Computed values

We ran GLLB-SC on ordered Ge₁.₅Si₁.₅N₄ (No. 44) and found that its calculated band gap Eg is 3.81 eV.